Simulation summary

At the r²SCAN+rVV10 level, Tl2WBr8 in C2/m shows a mean atomic volume of 35 Å³ per atom.

According to r²SCAN, SrCa2MgRh in P4/mmm has a strontium electric field gradient (Vzz) of -0.64 ×10²¹ V/m², a (Vxx − Vyy)/Vzz at the Sr site of 0.00, an absolute value of the nuclear quadrupole coupling constant of strontium of 4.75 MHz, a Sr NQR frequency ν_NQR (highest line) of 0.792 MHz, a calcium electric field gradient (Vzz) of -4.21 ×10²¹ V/m² and a (Vxx − Vyy)/Vzz at the Ca site of 0.14.

At the HSE level, Li6O(PO4)Br in F-43m shows a calculated direct gap Eg^dir of 7.06 eV and a calculated band gap with SOC of 7.01 eV.

At the r²SCAN level, CaGa2 in Imma shows a lightness in the CIE L*a*b* color space of 80, a colour parameter a* of -1, a CIELAB b* of -5 and a CIELAB chroma C* of 5.